Calculated properties

* PdCuAuIn (Pmmm), P = 4.5 GPa: MS2 DOS near E_F (about ±0.2 eV) 0.357 states/eV per atom, mean Fermi speed 7.745 10⁵ m/s
* HfNi5 (Cmmm): PBEsol DOS near E_F (about ±0.2 eV) 1.029 states/eV per atom
* W2Pt4Ni3 (C2/m), -2.4% [100] uniaxial strain: PBEsol DOS near E_F (about ±0.2 eV) 0.461 states/eV per atom, E(ε) − E(0) 7.787 meV atom⁻¹, stress along the uniaxial loading direction (positive for tension) -7.629 GPa
* Ru3Al2Si (Cmmm): SCAN+rVV10 DOS near E_F (about ±0.2 eV) 0.542 states/eV per atom
* CdO (Pm-3m): M06-SX DOS near E_F (about ±0.2 eV) 0.046 states/eV per atom
* Ga3AsTe3 (R3m), P = 3 GPa: optB88-vdW DOS near E_F (about ±0.2 eV) 0.345 states/eV per atom
* ZrTa2C3 (I4/mmm): PBEsol DOS near E_F (about ±0.2 eV) 0.298 states/eV per atom
* YPd2Mg3 (P6/mmm), on the lattice of YNi2Mg3: HSE03 DOS near E_F (about ±0.2 eV) 0.470 states/eV per atom
* LuHfN2 (R-3m), same cell size and shape as YHfN2: PBEsol DOS near E_F (about ±0.2 eV) 0.221 states/eV per atom, mean Fermi speed 8.908 10⁵ m/s
* Sr2Mo2CP2 (C2/m), -1% (100) biaxial strain: LDA DOS near E_F (about ±0.2 eV) 0.659 states/eV per atom
* Sr2NiAuAl4 (Amm2), -3% (001) biaxial strain: MGGAC DOS near E_F (about ±0.2 eV) 0.435 states/eV per atom
* B2 RuAl (Pm-3m), +4.5% shear strain between [001] and [110]: OFR2 DOS near E_F (about ±0.2 eV) 0.771 states/eV per atom, mean Fermi speed 5.628 10⁵ m/s, E(ε) − E(0) 11.51 meV atom⁻¹, τ_shear 6.252 GPa